Computed values

W on the Al site at the Σ3 (112)[1$\bar{1}$0] symmetric tilt grain boundary of CsCl-type RuAl, segregant areal density 2.29 nm^-2; r2SCAN + Landauer transport (remark: this method missed its lab check on pure metals' clean boundaries; may not be converged); specific resistance added to the clean boundary's 0.149 fΩ m²; specific resistance 0.804 fΩ m²; mean electron reflection probability 52.4 %; Landauer conductance per area 0.6513 ×10¹⁵ S/m²
Mo at the Σ5 (310)[001] symmetric tilt grain boundary in fcc Ir, substituting for Ir, 4.28 solute atoms per nm²; PBEsol + SOC + Landauer transport (remark: the same calculation in r2SCAN missed its lab check on pure metals' clean boundaries; may not be converged); specific resistance added to the clean boundary's 0.17 fΩ m²; specific resistance 0.996 fΩ m²; mean electron reflection probability 66.0 %; Landauer conductance per area 0.6627 ×10¹⁵ S/m²
C at the asymmetric 52.2° grain boundary (3 $\bar{4}$ 0)/(2 $\bar{1}$1 10) (Σ75) in fcc Cu, lowest-energy decoration found, 2.09 solute atoms per nm²; LAK + Landauer transport (remark: the same calculation in r2SCAN missed its lab check on pure metals' clean boundaries; may depend on the cell's size; may not be converged); specific resistance added to the clean boundary's 0.113 fΩ m²; specific resistance 0.315 fΩ m²; mean electron reflection probability 26.9 %; Landauer conductance per area 0.8530 ×10¹⁵ S/m²
L12 Al$_3$Sc Σ5 (310)[001] STGB containing S substituted for Sc, segregant areal density 0.95 nm^-2; PBEsol + Landauer transport (remark: the same calculation in r2SCAN missed its lab check on pure metals' clean boundaries; may not be converged); specific resistance added to the clean boundary's 0.22 fΩ m²; specific resistance 1.98 fΩ m²; mean electron reflection probability 53.5 %; Landauer conductance per area 0.2702 ×10¹⁵ S/m²
interstitially dissolved O at the 61.9° Σ17 asymmetric boundary between (1 $\bar{5}$ 5) and ($\bar{7}$ $\bar{1}$ 1) grain faces in bcc Mo, MLFF-screened site, rank 7 out of 60 counting from the most stable, areal solute concentration 0.71 atoms/nm²; r2SCAN + Landauer transport (remark: this method missed its lab check on pure metals' clean boundaries; the solute changed the boundary's structure); specific resistance added to the clean boundary's 0.080 fΩ m²; specific resistance 1.03 fΩ m²; mean electron reflection probability (incident from the (1 -5 5) grain) 54.1 %; mean electron reflection probability (incident from the (-7 -1 1) grain) 56.6 %; Landauer conductance per area 0.5365 ×10¹⁵ S/m²
Cl at the Σ7 (321) symmetric tilt boundary with a [$\bar{1}$11] tilt axis in fcc rhodium, Rh-site substitution, solute areal density 3.7 nm⁻²; PBEsol + Landauer transport (remark: the same calculation in r2SCAN missed its lab check on pure metals' clean boundaries; the solute changed the boundary's structure; may not be converged); specific resistance added to the clean boundary's 0.026 fΩ m²; specific resistance 0.532 fΩ m²; mean electron reflection probability 55.0 %; Landauer conductance per area 1.033 ×10¹⁵ S/m²
P at the (11-23)[1-100] symmetric tilt grain boundary in hcp Ru, substituting for Ru, 1.21 solute atoms per nm²; r2SCAN + Landauer transport (remark: this method missed its lab check on pure metals' clean boundaries; may not be converged); specific resistance added to the clean boundary's 0.029 fΩ m²; specific resistance 0.678 fΩ m²; mean electron reflection probability 54.2 %; Landauer conductance per area 0.7989 ×10¹⁵ S/m²
NiAl bicrystal (CsCl structure type) with Al atoms replaced by P at its Σ9 (221)[1$\bar{1}$0] symmetric tilt boundary, segregant areal density 4.06 nm^-2; LAK + Landauer transport (remark: the same calculation in r2SCAN missed its lab check on pure metals' clean boundaries; a lower structure may exist; the solute changed the boundary's structure; may not be converged); specific resistance added to the clean boundary's 0.040 fΩ m²; specific resistance 1.22 fΩ m²; mean electron reflection probability 56.4 %; Landauer conductance per area 0.4615 ×10¹⁵ S/m²